DFT results

Q: What does SCAN give for PbLa2Se3 in No. 164?
A: The density of states N(E) averaged over approximately EF ± 0.2 eV is 0.429 states/eV per atom.